First-principles data

When the reaction Hf(C2H5)* + 3 F* → Hf vacancy + HfF3(C2H5)(g) at a top Hf atom (originally bonded to already come out onto the surface, 6.3 Å from its site, and has 6 F) on fluorinated monoclinic HfO2(-111), with 18.3 F per nm² (in a rebuilt form of the surface, 1.31 nm² cell) is calculated with rev-vdW-DF2//r2SCAN+rVV10 (remark: not checked against measurements; the surface has many rebuilt forms, and lower ones may exist; the surface is metastable, as it has a lower form), the energy cost of releasing the etch product from the surface into the gas phase is 2.19 eV.
We ran r2SCAN with HSE06 band edges on a P-on-O substitution (PO) in Si₂ON₂ in Cmc2₁ (remark: this method missed its lab check on levels) and found that its ZPL (e⁻ capture at q = 0) is 3.55 eV, its structural relaxation energy after a defect of charge 0 captures an electron is 0.98 eV, its mean phonon energy of the q → q − 1 electron-capture transition with q = 0 is 72 meV, its lower-bound estimate of the Huang–Rhys parameter S for electron trapping in charge state 0 is 13.5, its classical energy barrier to non-radiative electron capture by the defect in charge state 0 is 1.70 eV and its free-to-bound emission linewidth at 300 K (electron capture in charge state 0) is 0.66 eV.
We ran PBEsol on HSE06 geometries on Ga on N's site in wurtzite GaN in P63mc (charge -1, spin 1/2, about Cs symmetry, nucleus: Ga with 4 N at 1.92 to 1.96 Å, 4.99 Å from the atom with the most spin, mean of 2 alike) (remark: the isotropic part lacks core polarization) and found that its isotropic hyperfine parameter a(⁶⁹Ga) is 45.0 MHz and its Ga-69 dipolar hyperfine constant A_dip (A∥ = A_iso + 2A_dip) is 3.05 MHz.
When ZrSb in P2₁3 (r2SCAN lattice parameters and atomic positions) is calculated with r2SCAN meta-GGA, the average Fermi velocity is 5.64 ×10⁵ m/s.
We ran HSE06 on r2SCAN geometries on an O atom (bonded to 1 In and 3 Zn; 3.37 Å from the defect) at interstitial H (charge -1; as a hydroxyl; nearest metals In at 2.6 Å, In at 2.7 Å, In at 2.7 Å, Zn at 2.8 Å and Ga at 2.9 Å) in non-crystalline In–Ga–Zn oxide with [In]:[Ga]:[Zn] = 5:1:6 (remark: such values missed their lab check; a learned potential made the glass; metals trap two of the electrons, and in HSE06 such forms are almost never as stable as charge +1; includes a lasting rearrangement of the glass) and found that its oxygen-17 quadrupolar coupling C_Q is -1.58 MHz.
We ran scalar-relativistic LDA on an isolated neutral Ca–Pt atom pair (lowest-energy electronic solution found, head-on encounter, energy as ECM) (remark: not checked against measurements; lacks spin-orbit coupling, which matters here) and found that its minimum approach distance at an energy of 1 eV is 1.646 Å, its minimum approach distance at an energy of 3 eV is 1.594 Å, its minimum approach distance at an energy of 10 eV is 1.475 Å, its minimum approach distance at an energy of 30 eV is 1.304 Å and its minimum approach distance at an energy of 100 eV is 1.069 Å.
We ran r2SCAN on HSE06 geometries on an As-on-O substitution (AsO) in wurtzite ZnO (charge +1, spin 1, about C1 symmetry, nucleus: O with 4 Zn at 1.92 to 1.99 Å, 3.34 Å from the atom with the most spin) (remark: in a test radical the isotropic part was over 25% off the all-electron value) and found that its ¹⁷O Fermi contact term is -10.6 MHz and its anisotropic part b of the ¹⁷O hyperfine interaction (A∥ = a_iso + 2b) is -5.43 MHz.
We ran r2SCAN+rVV10 on the AbBcA BaCcB → AbBcA CbAaC sliding pathway of bilayer α-In₂Se₃ with its four-coordinate sides on the outside (at 2 GPa vertical pressure, sites listed from the bottom up, capitals for anions) (remark: not checked against measurements) and found that its magnitude of the electrostatic potential step across a lone α-In2Se3 layer on this lattice is 1.364 V.
We ran rev-vdW-DF2 on the reaction CH3NCCH2* → CH3N* + CH2C* on Al/Sc-terminated Al3Sc(111) and found that its d(C–N) at the transition state for the bond being cleaved is 1.76 Å, its ν_imag of the transition state (magnitude, slab frozen) is 410 cm⁻¹, its q_ads(TS), net Bader charge is -2.42 e and its ZPE(TS) − ZPE(reactant state) is -0.12 eV.
We ran r2SCAN on r2SCAN+rVV10 geometries on a surface Ru atom (bonded to 9 Ru, and to C of the adsorbate; level with the adsorbate-free surface's top heavy atom; one of 3 alike) beside reacted Hf(MeCp)2Me(OMe) (split into C13H17HfO (on Ru) and CH3 (on Ru)) on adsorbate-free Ru(0001) (surface coverage 0.63 nm⁻²) (remark: other products may be lower) and found that its ground-state q_Bader(Ru) is 0.05 e, its QTAIM charge of Ru in the presence of the core hole, including the hole's charge is -0.23 e and its range (max − min) of Ru 3d5/2 shifts over like atoms in the initial-state approximation is 0.06 eV.
When the gas-phase dissociation Si(NMe2)(OEt) → Si(NMe2) + OEt is calculated with ωB97M-V//ωB97X-D3(BJ) (remark: not checked against measurements; a structure keeps a stray imaginary mode), the bond strength (BDE, 0 K) is 4.59 eV.
When C15 Ir₂Y (r2SCAN lattice parameters and atomic positions) is calculated with LAK, the specific Sharvin conductance, (001) plane is 0.309 ×10¹⁵ S/m², the specific Sharvin conductance, (110) plane is 0.292 ×10¹⁵ S/m² and the specific Sharvin conductance, (111) plane is 0.294 ×10¹⁵ S/m².
We ran r2SCAN meta-GGA on an O atom (neighbours In at 2.01 Å (which has 6 O), In at 2.08 Å (5 O), In at 2.10 Å (5 O); 2.43 Å from the defect) at interstitial H (charge -1; as H on metal; nearest metals In at 1.8 Å, In at 1.9 Å, In at 3.2 Å, In at 3.3 Å and In at 3.4 Å) in In₂O₃ (amorphous) (remark: such values missed their lab check; a learned potential made the glass; usually not the lowest form at this charge; includes a lasting rearrangement of the glass) and found that its oxygen-17 quadrupolar coupling C_Q is 4.20 MHz and its electric field gradient asymmetry parameter is 0.17.
We ran DFT (PBEsol) on W₂B in I4/mcm (r2SCAN lattice parameters and atomic positions) (remark: the lattice has imaginary phonons at 295 K in one or more functionals) and found that its product of bulk resistivity and electron mean free path for current along a, with constant mean free path is 8.59 ×10⁻¹⁶ Ω m², its product of bulk resistivity and electron mean free path for current along c, with constant mean free path is 6.90 ×10⁻¹⁶ Ω m² and its resistivity scaling figure of merit ρλ (constant-λ approximation, from orientation-averaged σ) is 7.94 ×10⁻¹⁶ Ω m².
When the gas-phase reaction GeMe3(StBu) → GeMe3 + StBu is calculated with a collision-limit estimate on r2SCAN-D4//PBE0-D3(BJ) (remark: not checked against measurements), the log₁₀ of the upper-bound high-pressure-limit rate coefficient in s⁻¹ at 200 °C is -15.3, the log₁₀ of the upper-bound high-pressure-limit rate coefficient in s⁻¹ at 300 °C is -9.2 and the log₁₀ of the upper-bound high-pressure-limit rate coefficient in s⁻¹ at 400 °C is -5.0.
We ran B3LYP-D4/C-PCM on the fifth transition state in the aqueous cleavage of the Si-N bond of Si(NH2)2F-NHSiH3 (a cluster model of silicon nitride) by acid hydrolysis with H3O⁺ (3 further explicit waters, etchant at 1 mol/L, associative path; at this point: 3 H transfers) and found that its Si–N(leaving group) distance is 1.833 Å and its imag. freq. (abs. value) is 711 cm⁻¹.